r²SCAN+D3(BJ) run on monoclinic Hf5S6Se2Te2 [Cm], neutral interstitial Hf, 30-atom cell finished: maximum displacement of a host atom from its unrelaxed position = 0.204 Å
PBEsol run on orthorhombic AuBiOS [Cmme], neutral H interstitial, 32-atom cell finished: maximum displacement of a host atom from its unrelaxed position = 0.079 Å
r²SCAN run on triclinic Zn6S5Se [P1], neutral interstitial S, 36-atom cell finished: maximum displacement of a host atom from its unrelaxed position = 1.221 Å
r²SCAN run on ScPt3Ga3 [R-3], neutral Pt interstitial, 28-atom cell finished: maximum displacement of a host atom from its unrelaxed position = 0.196 Å